Computed values

Formula	Space group	System	Functional	Remark	Result
Na2Ba7Si2S7	P21/m, monoclinic	-	r2SCAN meta-GGA	-	formation energy -1.87 eV per atom
α-SnO	-	-	r2SCAN+rVV10	with spin-orbit coupling	E_compound − E_competing phases 45 meV/atom
AlTi3Sn7SbO16	C2/m, monoclinic	-	r2SCAN meta-GGA	-	total magnetic moment per atom 0.00 μ_B/atom
CsPt4Si4 (110) surface	I4/m, tetragonal	-	RPBE	-	H adsorption energy (RPBE) -0.67 eV
MgHf2ZnAl8	Pmm2, orthorhombic	-	r2SCAN meta-GGA	-	average volume per atom 16.7 A^3/atom
La3GeSe2	Immm	(105) surface	r2SCAN meta-GGA	-	E_vac − E_F 2.71 eV
Te2SO7	Pmn21	-	r2SCAN+D4	-	total magnetic moment per atom 0.00 μ_B/atom
CuZn2Ta2N5	Cmc21	(100) surface	r2SCAN meta-GGA	-	ionization potential 4.96 eV
NiRu2Al3	Pmma	-	r2SCAN meta-GGA	-	total magnetic moment per atom 0.00 μ_B/atom
TiSnO4	Pbcn, orthorhombic	-	HSE06 hybrid DFT	-	calculated min. direct gap 4.32 eV; calculated E_g^SOC 4.18 eV
FeVSi22O48	P1, triclinic	-	r2SCAN meta-GGA	the magnetic order is undecided	total magnetic moment per atom 0.07 μ_B/atom
langbeinite-type Rb2Mg2(SO4)3	-	-	HSE06 hybrid DFT	-	calculated bandgap 7.80 eV
CaMgSeS	R3m, rhombohedral	-	HSE06 hybrid DFT	-	calculated min. direct gap 4.07 eV; calculated E_g^SOC 3.35 eV
LiZn2AlS4	Pmn21, orthorhombic	-	r2SCAN meta-GGA	-	average volume per atom 19.6 A^3/atom
LiAlW2N4	Pnnm	-	r2SCAN meta-GGA	-	average volume per atom 9.1 A^3/atom
Ca7Mg2Te4Se5	Imm2	-	r2SCAN meta-GGA	-	formation energy -1.90 eV per atom
ScCo2RuB2 (131) surface	Cmmm, orthorhombic	-	r2SCAN meta-GGA	-	γ_surf 2.35 J/m^2
Li2CuAlP2 (100) surface	P-4m2, tetragonal	-	r2SCAN meta-GGA	-	γ_surf 0.73 J/m^2
MgRuRhIrGeSi	Pnma, orthorhombic	-	r2SCAN meta-GGA	-	modulus of rigidity (G) 50 GPa; Young's modulus 131 GPa
TiSiS	P4/nmm	-	r2SCAN meta-GGA	-	compression modulus 137 GPa
Co3BeAl2 (103) surface	P4/mmm, tetragonal	non-spin-polarized	r2SCAN meta-GGA	-	γ_surf 2.71 J/m^2
MgGa2SeS3	Pnma	-	HSE06+D3	-	calculated bandgap 2.93 eV
Ba2AlTaO6	P-3m1, trigonal	-	HSE06 hybrid DFT	-	calculated min. direct gap 5.00 eV; calculated E_g^SOC 4.98 eV; D_calc 7.35 g/cm^3; E_compound − E_competing phases 20 meV/atom
Hg3Te2Cl2	I213, cubic	-	r2SCAN+rVV10	with most of the surface rearranged	flatness of the equilibrium crystal shape 1; elongation of the Wulff polyhedron 1